DFT results

[r²SCAN] MgHg2O3 (Pmm2) (remark: without LO-TO splitting): maximum zone-center phonon frequency (no LO-TO splitting) = 576 1/cm
[HSE] MgCdSe2 (P-4m2): theoretical band gap E_g = 2.4 eV
[GGA-PBEsol] Pb3Ge2SeTe4 (R3m): softest optical mode frequency at q = 0 (negative if unstable) = -30.54 1/cm
[LDA+SOC] Sr2PtH4 (I4/mmm): single-crystal elastic constant C33 = 95.82 GPa, single-crystal elastic constant C44 = 25.04 GPa, Poisson's ratio (Hill) = 0.269, v_L (polycrystal) = 3.743 km s⁻¹, polycrystalline shear wave velocity = 2.105 km s⁻¹, elastic Debye temperature θ_D = 293.0 K
[PET-OMAD-S (machine-learned potential)] Mg2CuSi2 (P4/mbm) (remark: without LO-TO splitting): maximum zone-center phonon frequency (no LO-TO splitting) = 385 1/cm
[r²SCAN] CoPdAg2In (P3m1), biaxially strained by +0.8% in the (0001) plane: softest optical mode frequency at q = 0 (negative if unstable) = 89.34 1/cm
[MS-PBEl] CaLa2Ru (R-3m): formation energy from the elements = -0.1 eV/atom
[r2SCAN+rVV10] VWS2Se2 (Cm): theoretical band gap E_g = 0.0 eV